* 3C-SiC, substitutional N impurity at the C site (N(C)), most stable configuration of each charge state: DD-r²SCAN (remark: not checked against measurements) isotropic elastic dipole in charge state +1 with the Fermi level at the VBM (positive for lattice expansion) -4.2 eV
* face-centered cubic Au, substitutional Co (Co(Au)): GGA-PBEsol (remark: this method missed its lab check) one third of the trace of the isotropic elastic dipole tensor, Tr(P)/3 (positive if the defect expands the lattice) -5.6 eV